DFT results

## 4H-SiC, complex formed by a vacancy on the Si sublattice and H at an interstitial site, Si(k) site, total magnetization 1 μ_B (q = -2) and 0 μ_B (q = -3)
HISS results
remark: such values missed their lab check
luminescence band width at 0 K for capture of a hole by the defect with charge -3: 0.44 eV

## Ru (P63/mmc), cleavage through a sheet of Co on Ru sites in the (0001) plane, 5.26 Co per nm² or 1 per 3 primitive cells of the plane, neutral cell, cut between atomic planes 2.13 Å apart
RPBE on rescaled r2SCAN geometries results
remark: the same calculation in r2SCAN missed its lab check; may be of another magnetic state
change in relaxed ideal work of fracture per Co atom (energy at the new surface minus that in the bulk, negative if embrittling): -0.29 eV
relative change in relaxed W_sep vs. the pure crystal: -4.9 %

## reconstruction of clean monoclinic HfO2(001) in which 2 Cl were then put in place of O at 2.8 per nm², recoil ejection of Cl from the surface, Cl knocked outward at 0° to the surface normal, starting 2.26 Å below the highest atom, 3 Cl-Hf bonds to the substrate, 1.06 nm² supercell at 0 K
HSE06 on r2SCAN geometries results
remark: not checked against measurements
unrelaxed removal energy of neutral Cl (all atoms fixed): 5.61 eV

## wurtzite AlN alloyed with Mg and Si at 8.33% and 8.33% of the cation sites, respectively, ε = +1% (biaxial), (0001) film, Al40Mg4Si4N48 SQS supercell, collective wurtzite-to-wurtzite inversion via the layered-hexagonal geometry
r2SCAN+rVV10 results
remark: this method missed its lab check; real films switch at far lower fields
E_c (intrinsic, max. path slope, forward): 34.3 MV/cm
E_c (intrinsic, max. path slope, backward): 34.6 MV/cm

## the gas-phase protolysis Sc(N(CH3)2)3 + N2H4 → Sc(N(CH3)2)2(NH2NH) + HN(CH3)2
ωB97X-D3(BJ) results
singlet TS entropy relative to isolated reactants (T = 298 K, p = 1 bar): -169.8 J/(mol K)
zero-point energy of the singlet transition state relative to the separated reactants: -6.7 kJ mol⁻¹

## MoC (P-6m2, #187), Pt at an interstitial site
optB86b-vdW on r2SCAN geometries results
remark: not checked against measurements; it pushes an atom of C off its site
solution energy of Pt relative to bulk Pt: 9.70 eV

## HfZrO4 (Pc, #7), F substituting for O, at an O site coordinated by 1 Hf and 2 Zr (mean distance 2.11 Å), magnetic moment 0 μB in charge state +1 and 1 μB in charge state 0, metastable configuration in charge state +1
HSE06 hybrid DFT results
remark: from an extrapolated curve; such values missed their lab check
structural relaxation energy of the q = 0 state from the atomic positions of the q = +1 state: 0.81 eV
mean number of phonons emitted (Huang–Rhys factor) on relaxing in charge state 0 from the charge +1 geometry: 18

## amorphous oxide of Ga and Zn in the atomic ratio 1:5, O atom (bonded to 4 Zn; 3.07 Å from the defect) (the lower in coupling of 2 such) at interstitial H (charge -1; as H on metal; nearest metals Zn at 1.6 Å, Zn at 1.7 Å, Zn at 2.8 Å, Zn at 3.1 Å and Zn at 3.2 Å)
r2SCAN meta-GGA results
remark: such values missed their lab check; a learned potential made the glass; usually not the lowest form at this charge; includes a lasting rearrangement of the glass
nuclear quadrupole coupling constant C_Q of ¹⁷O: -1.74 MHz
EFG tensor asymmetry: 0.72

## amorphous phase of In-Ga-Zn-O with 2:3:1 cation stoichiometry, O atom (bonded to 2 In and 1 Ga; 3.47 Å from the defect) at interstitial H (charge +1; as a hydroxyl; nearest metals Ga at 2.6 Å, Zn at 2.6 Å, In at 2.7 Å, In at 2.7 Å and In at 2.7 Å)
HSE06 on r2SCAN geometries results
remark: such values missed their lab check; a learned potential made the glass; the structure isn't a minimum in HSE06; includes a lasting rearrangement of the glass
nuclear quadrupole coupling constant C_Q of ¹⁷O: 4.53 MHz

## amorphous In-Ga-Zn oxide (In:Ga:Zn = 1:3:2), O atom (bonded to 1 In and 2 Zn; 3.91 Å from the defect) at an O vacancy with one H 3.6 Å away (charge -1; as H on metal; the missing O was bonded to 1 Ga and 3 Zn; the metals nearest to the vacant site are Zn at 1.2 Å, Ga at 1.6 Å, Zn at 2.4 Å, Ga at 3.0 Å and Ga at 3.5 Å)
r2SCAN meta-GGA results
remark: not checked against measurements; a learned potential made the glass; metals trap two of the electrons, and in HSE06 such forms are almost never as stable as charge +1; without the cell's charged background, about 0.2 eV higher per unit of positive charge; with the core hole its sign may differ
O 1s binding energy shift without final-state effects, relative to the O average in the defect-free film: -0.24 eV
O 1s BE shift (initial state only, same atom, defective minus pristine): 0.15 eV

## β-Si3N4(0001) with 6.0 NH2 and 6.0 NH per nm², surface N atom (bonded to 2 H and Si, and to Ti of the adsorbate; donating an H bond to N; level with the adsorbate-free surface's top heavy atom) beside intact adsorbed Ti(OMe)4, coverage 0.67 per nm²
r2SCAN on r2SCAN+rVV10 geometries results
ground-state QTAIM charge of N: -1.63 e
Q_Bader of N (final state, incl. core-hole charge): -1.46 e

## first activated complex formed as HF splits the molybdenum–oxygen bond of MoO2(OH)-OMoO2OH (a cluster mimicking MoO3) in aqueous solution, 4 further explicit waters, etchant at 1 mol/L, a path on which the metal first binds the new group; at this point: Mo-F forms and H transfer
B3LYP-D4/C-PCM results
Mo–O(leaving group) distance: 1.837 angstrom
modulus of the imaginary frequency ω_i: 57 1/cm
d(Mo–F) of the forming bond: 2.608 angstrom
angle of the bond being formed to the leaving-group bond: 75 degrees